T′-phase lanthanum cuprate, (100)-plane biaxial strain: -1.5% by r2SCAN meta-GGA -> lowest zone-centre optic mode frequency (negative when imaginary) 128.4 cm⁻¹
SnSeTe in P-3m1, +3% biaxial strain in the (0001) plane by rVV10 -> lowest zone-centre optic mode frequency (negative when imaginary) 35.90 cm⁻¹
As2BaO11Ta2 in R-3m, +2.4% equibiaxial strain in (11-20), other strain components zero by r2SCAN meta-GGA -> lowest zone-centre optic mode frequency (negative when imaginary) -64.73 cm⁻¹, one-third of the trace of the high-frequency dielectric tensor 3.535, directionally averaged long-wavelength refractive index 1.880
lanthanum indate in P63/mmc, -2% axial strain in the [11-20] direction by GGA-PBEsol -> lowest zone-centre optic mode frequency (negative when imaginary) 67.03 cm⁻¹, one-third of the trace of the high-frequency dielectric tensor 4.605, directionally averaged long-wavelength refractive index 2.146